DFT results

NbO4V(100) slab (#119), 5.8 Å film / PBEsol / density of states within about 0.2 eV of the Fermi level: 0.325 states/eV per atom / spin polarisation near the Fermi level: 38.92 % / largest spin moment on one atom: 0.976 μB
FeB (Pnma), (001) surface, 4.0 Å film / PBEsol / density of states within about 0.2 eV of the Fermi level: 0.386 states/eV per atom / spin polarisation near the Fermi level: -35.01 % / largest spin moment on one atom: 2.221 μB
Ni2GeSi (P21/m), (010) surface, 5.1 Å film / LDA / density of states within about 0.2 eV of the Fermi level: 0.536 states/eV per atom
CrB-type BMo(001) slab, 4.6 Å film / r2SCAN / density of states within about 0.2 eV of the Fermi level: 0.725 states/eV per atom
K(111) slab (#229), 21.2 Å film / revPBE (remark: doubtful: the k-mesh, or the interpolation on it, may be too coarse) / density of states within about 0.2 eV of the Fermi level: 0.693 states/eV per atom
GeSi3W2 (#38) / PBEsol / density of states within about 0.2 eV of the Fermi level: 0.128 states/eV per atom
CoFe (#166) / PBE / density of states within about 0.2 eV of the Fermi level: 1.089 states/eV per atom / mean Fermi velocity: 2.884 10⁵ m/s / spin polarisation near the Fermi level: -64.98 % / largest spin moment on one atom: 2.505 μB [observed: CoFe (Pm-3m): ordered moment 2.9 μB (for Fe, ordered alloy, neutron diffraction and magnetometer)]
NTa (#194) / PBEsol / density of states within about 0.2 eV of the Fermi level: 0.233 states/eV per atom / mean Fermi velocity: 5.420 10⁵ m/s